DFT results

compound  symmetry  system  theory  remark  lattice thermal conductivity at 300 K (1e17 defects/cm³) [W/(m K)]  lattice thermal conductivity at 300 K (1e18 defects/cm³) [W/(m K)]  lattice thermal conductivity at 300 K (1e19 defects/cm³) [W/(m K)]  lattice thermal conductivity at 300 K (1e20 defects/cm³) [W/(m K)]  lattice thermal conductivity at 300 K (1e21 defects/cm³) [W/(m K)]
3C-SiC  F-43m  Mn on Si's site, charge +1, 2 unpaired electrons, no free-carrier scattering  PBEsol (partly with r2SCAN force constants) + T-matrix and Boltzmann transport  the same calculation in r2SCAN missed its lab check on dopants that give free carriers; the defect's scattering is probably a little low; leaves out scattering by the defect's spin or reorientation; may not be converged in the phonon mesh; from a small supercell, whose images affect the defect strongly  482  474  417  258  119